Relaxed structures from a DFT study of these cases:
- bis(ethylcyclopentadienyl)ruthenium adsorbed on amorphous HfO2 with 6.7 F per nm²
- the reaction Ru(EtCp)2 → Ru(EtCp)* + EtCp* (Ru(EtCp)2 = bis(ethylcyclopentadienyl)ruthenium) on amorphous HfO2 with 6.7 F per nm²

They can include metastable forms and reference structures, such as a clean host or a free molecule. Learned potentials proposed many of the starting structures, and made any amorphous part.

A slab (C14F8H24Hf28O55Ru), relaxed in r2SCAN+rVV10 with the first 49 atoms held:
130
Lattice="11.0452 0 0 -0.3012 10.8186 0 0 0 35" pbc="T T F"
H 3.936 6.808 6
O 4.147 7.473 6.655
H 0.503 1.544 7.021
H 2.618 3.776 7.005
O 1.034 0.885 7.479
O 1.971 3.436 7.627
H 6.892 8.544 7.691
O 1.544 9.102 7.869
O 9.528 8.735 8.066
Hf 3.057 7.979 8.209
H 4.377 10.627 8.22
O 2.018 6.307 8.3
O 4.565 9.685 8.311
O 6.901 8.257 8.61
Hf -0.088 9.996 8.559
O 10.165 4.413 8.75
Hf 2.333 1.742 8.914
O 4.261 1.958 8.916
Hf 1.026 4.792 8.981
H 6.879 6.044 8.958
O 9.872 0.572 9.287
O 6.962 5.309 9.578
O 7.571 2.533 9.751
Hf 8.725 8.243 9.782
O 1.72 0.124 9.932
Hf 5.617 9.168 10.042
O 1.548 3.061 10.13
Hf 8.717 4.309 10.109
O 3.958 7.954 10.117
Hf 5.618 2.347 10.356
O 9.403 6.454 10.389
O 10.53 9.066 10.431
O 5.564 0.263 10.567
Hf 8.797 1.012 10.78
O 7.66 9.826 10.836
O 0.983 5.385 10.872
O 5.046 4.194 10.951
O 6.887 7.56 10.973
O 9.74 2.813 11.216
Hf 6.206 5.764 11.69
O 1.466 8.172 11.661
Hf 0.733 10.249 11.7
Hf -0.152 6.857 11.828
Hf 0.517 3.438 11.92
O 7.726 4.499 11.956
O 4.279 2.079 12.061
O 6.846 1.814 12.203
Hf 3.387 7.977 12.179
O 5.192 9.052 12.168
O 9.942 0.191 12.258
O 0.978 1.494 12.353
O 4.178 6.145 12.36
O 10.293 5.044 12.609
O 2.76 10.178 12.575
Hf 5.189 0.328 12.662
Hf 4.034 3.961 12.811
O 9.392 8.114 12.811
Hf 7.371 8.718 12.777
O 2.048 4.112 13.183
O 6.842 6.836 13.388
Hf 7.382 3.189 13.593
O 6.694 10.455 13.636
O 5.774 4.409 13.655
O 0.402 9.88 13.724
O 0.398 6.851 13.936
Hf 10.713 1.053 13.984
O -0.045 3.14 14.224
O 2.97 8.085 14.243
O 8.788 1.806 14.366
O 4.387 0.153 14.524
O 3.784 2.748 14.535
Hf 10.298 5.119 14.595
O 8.313 4.714 14.742
Hf 2.204 10.1 14.737
Hf 10.097 8.585 14.752
O 7.866 8.589 14.926
O 1.505 1.175 15.034
O 6.383 1.952 14.985
Hf 1.91 3.293 15.107
Hf 7.483 6.566 15.239
Hf 7.781 0.332 15.315
O 9.478 10.489 15.264
O 3.314 5.169 15.395
Hf 1.9 6.853 15.406
O 9.484 6.784 15.628
O 0.853 5.011 15.838
F 5.477 7.114 15.805
Hf 4.597 1.59 15.92
O 0.938 8.599 15.875
H 10.413 2.581 16.629
H 7.704 2.812 16.587
F 3.003 10.812 16.634
F 6.132 0.202 16.669
F 5.183 3.497 16.835
Hf 4.628 5.49 16.795
F 2.845 2.621 16.87
F 6.766 5.51 16.908
F 3.153 7.037 17.082
H 7.679 9.312 17.064
C 8.333 2.72 17.457
C 9.764 2.657 17.488
H 10.356 9.594 17.514
C 8.146 9.717 17.954
C 9.554 9.772 18.214
H 0.872 4.823 18.423
H 1.451 0.151 18.613
Ru 8.966 0.933 18.586
H 1.228 2.344 18.632
F 4.256 5.288 18.654
C 10.197 2.738 18.847
C 7.871 2.82 18.801
H 1.296 9.232 18.816
H 6.84 2.906 19.109
C 7.457 10.033 19.167
C 0.562 2.871 19.317
H 6.386 10.066 19.293
C 0.978 4.343 19.398
C 1.217 10.176 19.358
C 9.745 10.108 19.585
C 9.016 2.829 19.651
H 2.02 4.437 19.707
H 2.143 10.315 19.916
H 0.353 4.888 20.109
C 8.445 10.281 20.164
H 0.673 2.4 20.298
C 0.015 10.184 20.295
H 9.002 2.892 20.729
H 0.331 0.252 20.935
H 0.077 9.326 20.975
H 8.25 10.557 21.19
